Within transition-state theory on ωB97M-V//r2SCAN+rVV10, the reaction MoOCl3* + H2 → MoHCl3(OH)* on amorphous SiO2 with 4.1 OH per nm², carrying the product of O-H* + MoOCl4 → O-MoOCl3* + HCl (at a gas pressure of 10 Pa, in a 1.45 nm² simulation cell) (remark: not checked against measurements; one patch of a glass that a learned potential made; the slab has a lower form; with estimated vibrations) is found to have a log10 of the rate constant of the reaction from the adsorbed state in s⁻¹ (250 °C) of -13.2. Within harmonic transition-state theory on rev-vdW-DF2, the reaction NHNH* → 2 NH* on Mo/N-terminated β-Mo2N(001) (remark: this method missed its lab check on barriers) is found to have a log10 of the forward rate constant in s⁻¹ (200 °C) of 2.4, a log10 of the forward rate constant in s⁻¹ (300 °C) of 4.4, a log10 of the forward rate constant in s⁻¹ (400 °C) of 5.9, a log10 of the backward rate constant in s⁻¹ (300 °C, per site at unit coverages) of -8.8 and a log10 of the reaction probability per collision from the gas (300 °C) of 0.0. Migration of the Si_Cu–V_Cu pair in copper (Cu) (path: the lowest for long-range travel) was studied in PBEsol (remark: a rival form or path lies close; this method missed its lab check), where its lowest principal value of the saddle's elastic dipole less the ground state's orientation average (positive if it expands the crystal) equals -0.8 eV, its middle principal value of the saddle's elastic dipole less the ground state's orientation average (positive if it expands the crystal) equals 0.8 eV and its highest principal value of the saddle's elastic dipole less the ground state's orientation average (positive if it expands the crystal) equals 5.5 eV. A Ga atom (bonded to 4 O; 2.69 Å from the defect) at an O vacancy (charge +2; the missing O was bonded to 2 In, 1 Ga and 1 Zn; nearest metals In at 2.3 Å, Zn at 2.4 Å, In at 2.4 Å, Ga at 2.7 Å and Zn at 3.2 Å) in InGaZnO4 (amorphous, quench rate = 3 K/ps) was studied in LAK on r2SCAN geometries (remark: such values missed their lab check; a learned potential made the glass), where its quadrupole coupling C_Q of ⁷¹Ga equals 33.7 MHz. Within HISS, N on Si's site in zinc-blende SiGe (space group F-43m) (an ordered alloy, net spin 1 μB at charge 0 and 0 μB at charge -1, in a metastable form at charge -1) (remark: the same atoms are lower as another defect) is found to have a mass-weighted displacement ΔQ between the charge states (0/-1) of 0.62 amu^½ Å and a largest displacement of an atom between the charge states (0/-1) of 0.02 Å. N_O in amorphous In-Ga-Zn-O (In:Ga:Zn = 2:1:1) (charge +1, as N bonded to an O, with O bonded to In at 2.11 Å, Zn at 2.15 Å, and N bonded to Ga at 1.90 Å, Ga at 2.02 Å, In at 2.13 Å) was studied in r2SCAN (remark: a learned potential made the glass), where its O-N bond length equals 1.505 Å, its highest harmonic wavenumber of the defect's atoms, with the host held equals 830 cm-1, its Bader charge of that O equals -0.88 e and its Bader charge of that N equals -0.91 e. Within ωB97M(2)//PBE0-D3(BJ), the gas-phase reaction Hf(NEtMe)4 + H2O → Hf(NEtMe)3(OH) + HNEtMe (remark: not checked against measurements; the reactants first form a complex; the barrier from the reactants' complex may be much higher) is found to have an activation enthalpy at 298 K (one step, from separated reactants) of -19.7 kJ/mol. an extra Ga atom in organosilicate glass (SiCOH) with CH2 as a quarter of its bridges (q = +1 e, averaged over the simulation cells) was studied in r2SCAN (remark: the glass is a bond-switching model), where its Bader charge of Ga (at the start of migration) equals 0.84 e, its net spin moment (at the start of migration) equals 0 μB, its distance from Ga to its nearest atom (at the start of migration) equals 2.27 Å and its strain energy of the glass (at the start of migration) equals 0.41 eV. Within HSE06 on r2SCAN+rVV10 geometries, a free-standing (110) film of 8 cation layers cut from polar orthorhombic (Pca21) ZrO2 (polar axis c, with 1 × (O replaced by NH) on each face per 37 Å² cell) (remark: not checked against measurements) is found to have a surface energy (mean of both faces, relative to the crystal and free NH3 and H2O at 0 K) of 2.0 J/m2, an energy relative to the bulk monoclinic (P21/c) phase and free NH3 and H2O at 0 K of 645.6 meV per cation, an energy of the crystal that it was cut from relative to the bulk monoclinic (P21/c) phase of 62.7 meV per cation and an energy change from the bare film (per O replaced by NH, taking up NH3 and giving off H2O, negative if favorable) of 1.115 eV. The band of the bend of OH bonded to two Al (the 3rd highest in wavenumber of 4 such; 2 modes per cell) at the reacting site after the step O-H* + Hf(MeCp)2Me(OMe) → O-Hf(MeCp)2(OMe)* + CH4 on hydroxyl-terminated α-Al2O3(0001) (15.3 μ-OH/nm²) (A_cell = 1.4 nm²) was studied in PBEsol (remark: not checked against measurements; the product may have lower forms; less sure, as it couples to atoms that were held; rough, from few k-points), where its infrared intensity (per cell, summed over both in-plane directions) equals 450 km/mol. Au diffusion by exchange with a vacancy in cubic ruthenium monoaluminide (RuAl) (space group Pm-3m) (substitutional on the Ru site, paired with V_Ru) was studied in PBEsol on r2SCAN geometries (remark: the same calculation in r2SCAN missed its lab check; an upper bound), where its activation energy of diffusion at a fixed vacancy concentration equals 2.36 eV. Within rev-vdW-DF2, the reaction Ru(PhEt)(chd)* → Ru(PhEt)* + chd* on Ru(0001) precovered with 5.0 O per nm² (1.59 nm² cell, PhEt: ethylbenzene, chd: 1,3-cyclohexadiene) (remark: this method missed its lab check on clean surfaces' barriers; the clean surface's value is doubtful; DFT didn't follow the whole path; it binds differently on the clean surface) is found to have an energy of the transition state less that on the clean surface, both relative to the gas of 2.22 eV.